{"compound": "amorphous indium-zinc oxide (1:3 In:Zn)", "system": "O atom (bonded to 1 In and 3 Zn; 3.40 Å from the defect) at an O vacancy holding one H (charge +1; as H on metal; the missing O was bonded to 1 In and 3 Zn; nearest metals Zn at 1.9 Å, Zn at 2.0 Å, In at 2.3 Å, Zn at 2.4 Å and Zn at 3.1 Å)", "method": "r2SCAN", "remark": "such values missed their lab check; a learned potential made the glass", "¹⁷O quadrupole coupling constant (C_Q) [MHz]": 3.06, "EFG asymmetry parameter η": 0.57}
{"compound": "amorphous oxide with a metal composition of In:Ga:Zn = 2:1:1", "system": "O atom (bonded to 3 In and 1 Ga at 1.89 to 2.24 Å), quenched sample no. 5, free of defects", "method": "LAK on r2SCAN geometries", "remark": "such values missed their lab check; a learned potential made the glass", "¹⁷O quadrupole coupling constant (C_Q) [MHz]": -3.23}
{"compound": "low-density amorphous InGaZnO4 (4.75 g/cm³)", "system": "O atom (bonded to 1 In, 1 Ga and 1 Zn at 1.82 to 2.11 Å), quenched sample no. 2, free of defects", "method": "r2SCAN with semicore states", "remark": "such values missed their lab check; a learned potential made the glass", "¹⁷O quadrupole coupling constant (C_Q) [MHz]": 5.55}
{"compound": "amorphous In-Ga-Zn oxide (In:Ga:Zn = 4:2:3)", "system": "O atom (bonded to 1 In and 2 Zn; 3.91 Å from the defect) at an O vacancy (charge +2; the missing O was bonded to 2 In and 2 Zn; nearest metals Zn at 2.3 Å, In at 2.5 Å, Zn at 2.6 Å, In at 3.1 Å and In at 3.3 Å)", "method": "HSE06 on r2SCAN geometries", "remark": "such values missed their lab check; a learned potential made the glass", "¹⁷O quadrupole coupling constant (C_Q) [MHz]": 5.19}